DFT results

hydroxylated wurtzite ZnO(0001), with 5.6 bridging OH per nm², surface O atom (bonded to Zn, and to Zr of the adsorbate; accepting an H bond from O; 0.5 Å above the adsorbate-free surface's top heavy atom) beside the adsorbed product of the step O-H* + Zr(NMe2)4 → O-Zr(NMe2)3* + HNMe2, coverage 0.92 per nm²
functional: r2SCAN ΔSCF on r2SCAN+rVV10 geometries
remark: its lab check passed, but had no case like this; the slab has an unscreened polarization field; the product may have lower forms
final-state (screening) contribution to the O 1s binding energy shift from the substrate line: 0.08 eV